Simulation summary

When monoclinic SnZrSSe$_{3}$ in Cm, no. 8 ((100) in-plane biaxial strain of +1.6%) is calculated with r²SCAN+D3(BJ), the longest Sn–X distance (X = first-shell neighbor) is 2.786 Å and the perpendicular strain ε$_{⊥}$ along the (100) normal is -1.453 %.

We ran DFT (r2SCAN) on orthorhombic Sn$_{2}$Nb in Fddd, no. 70 ((001) in-plane biaxial strain of +0.8%) and found that its longest Sn–X distance (X = first-shell neighbor) is 3.685 Å and its perpendicular strain ε$_{⊥}$ along the (001) normal is -0.543 %.

We ran hybrid DFT (HSE06) on orthorhombic strontium stannate in Pnma, no. 62 and found that its longest Sn–X distance (X = first-shell neighbor) is 2.059 Å.

When orthorhombic Sn$_{2}$AuCu$_{5}$ in Amm2, no. 38 ((001) in-plane biaxial strain of -1.5%) is calculated with DFT (r2SCAN), the longest Sn–X distance (X = first-shell neighbor) is 3.050 Å and the perpendicular strain ε$_{⊥}$ along the (001) normal is 2.278 %.